Calculated properties

DFT-HSE06 predicts that trigonal Hf2NaN3 in No. 164 ((0001) plane strained biaxially by +1%) has a calculated band gap of 3.02 eV.